DFT results

layered LiCoO2 in R-3m / r2SCAN+U (remark: the highest polar mode's) / ω_TO(Γ): 616 cm^-1
ClNa / RPBE / ω_TO(Γ): 130 cm^-1 [lab value: zone-centre TO phonon 160 cm⁻¹ (infrared absorption maximum, rounded value)]
LiNiPO4 in Pnma / r2SCAN+D3 (remark: the highest polar mode's) / ω_TO(Γ): 1139 cm^-1
TeYb in Fm-3m / RPBE / ω_TO(Γ): 99.8 cm^-1 [lab value: zone-centre TO phonon 98 cm⁻¹ (IR)]
rocksalt EuTe / rev-vdW-DF2 / ω_TO(Γ): 119 cm^-1 [lab value: zone-centre TO phonon 111.7 cm⁻¹ (2 K, IR measurements)]
B1 ClLi / PET-OMAD, harmonic, on a structure that the potential relaxed and DFT didn't / ω_TO(Γ): 199 cm^-1 [lab value: zone-centre TO phonon 191 cm⁻¹ (table mostly at 300 K)]
CoO3Ti in R-3 / B3LYP (remark: the highest polar mode's) / ω_TO(Γ): 683 cm^-1
Mg2Si in Fm-3m / rev-vdW-DF2 / ω_TO(Γ): 275 cm^-1 [lab value: zone-centre TO phonon 271 cm⁻¹ (300 K, dispersive Fourier reflection spectroscopy)]